Simulation summary

The neutral point defect V_{Cd} in greenockite (cadmium sulphide) (36-site supercell, μ_Cd at the Cd-rich limit) was studied in PBE, where its E_f equals 4.0 eV.